SevenNet-0 (machine-learned potential) gives O$_6$PbSc$_2$Ti (P4/mmm, no. 123) a lowest optical phonon frequency at Γ (imaginary shown as negative) of -412.2 cm⁻¹.
PET-OMat-S (machine-learned potential) predicts that Al$_3$Ga$_3$La$_2$Pd$_4$ (P6/mmm, no. 191) has a lowest optical phonon frequency at Γ (imaginary shown as negative) of 53.10 cm⁻¹.
DFT-r2SCAN gives ZrNbN2 (P4/mmm) (+3.6% biaxial strain in the (001) plane) a lowest optical phonon frequency at Γ (imaginary shown as negative) of 120.8 cm⁻¹.
PET-MAD-S 1.6 (machine-learned potential) predicts that S$_3$TeZn$_4$ (P3m1, no. 156) has a lowest optical phonon frequency at Γ (imaginary shown as negative) of 44.31 cm⁻¹.
EAM (force field) gives Ti2TaWCo8 (R3m) a lowest optical phonon frequency at Γ (imaginary shown as negative) of 58.25 cm⁻¹.
PET-OMat-S (machine-learned potential) predicts that NiPdSn$_2$ (Pmn2$_1$, no. 31) has a lowest optical phonon frequency at Γ (imaginary shown as negative) of 72.64 cm⁻¹.
MACE-MPA-0 (machine-learned potential) predicts that AsB$_4$P$_2$Sb (Pmm2, no. 25) (+1% uniaxial deformation along [001]) has a lowest optical phonon frequency at Γ (imaginary shown as negative) of 105.5 cm⁻¹.
PET-OMAD-S (machine-learned potential) gives As$_2$Br$_2$Na$_3$P (Fmm2, no. 42) a lowest optical phonon frequency at Γ (imaginary shown as negative) of -62.43 cm⁻¹.
DFT-PBEsol predicts that GeSi3O8 (C2/m) has a lowest optical phonon frequency at Γ (imaginary shown as negative) of 200.9 cm⁻¹, a mean clamped-ion dielectric constant of 3.666 and a n$_∞$ (orientational average) of 1.915.
PET-MAD-S 1.6 (machine-learned potential) gives titania-II (Pbcn, no. 60) (uniaxially strained by +1% along [001], zero transverse strain) a lowest optical phonon frequency at Γ (imaginary shown as negative) of 117.6 cm⁻¹.
MACE-MPA-0 (machine-learned potential) predicts that Al$_5$As$_5$GaP (Cm, no. 8) has a lowest optical phonon frequency at Γ (imaginary shown as negative) of 76.23 cm⁻¹.
DFT-PBEsol predicts that rutile iridium dioxide (+2% uniaxial deformation along [001]) has a lowest optical phonon frequency at Γ (imaginary shown as negative) of 179.6 cm⁻¹.